Computed values

Q: What does r2SCAN meta-GGA give for Pd diffusing interstitially in Ti2AlC (P6_3/mmc) (remark: not checked against measurements)?
A: The in-plane migration barrier, (001) plane is 0.49 eV, the upper bound on the migration barrier for three-dimensional diffusion is 7.85 eV and the formation energy of the highest transition state for Pd migration, referenced to bulk Pd is 0.22 eV.

Task: estimate the r2SCAN with semicore states result for an O atom (bonded to 2 In and 2 Zn at 2.01 to 2.13 Å) in In-Ga-Zn oxide (amorphous, 2:1:3 metal atomic ratio) (non-defective cell, melt-quench realization 7) (remark: such values missed their lab check; a learned potential made the glass; the sign means little, as η is near 1).
Answer: ¹⁷O quadrupolar coupling constant C_Q -0.90 MHz

Q: What does PW6B95-D3(BJ)//ωB97X-D3(BJ) give for the gas-phase formation of Ta(CH3)3(PH2)Cl and HCl from Ta(CH3)3Cl2 and PH3 by protonolysis (remark: the same calculation in ωB97M-V missed its lab check on activation energies; the saddle lies below the separated products)?
A: The enthalpy of the singlet transition state relative to the separated reactants at 298 K is 134.7 kJ/mol.

Task: estimate the r2SCAN+rVV10 result for a lone Mn adatom on 1.5% biaxially compressed Au(111) (remark: not checked against measurements).
Answer: hopping diffusion barrier E_hop along the lowest-barrier direction 0.072 eV and E_exch, barrier for swapping with a top-layer atom 0.639 eV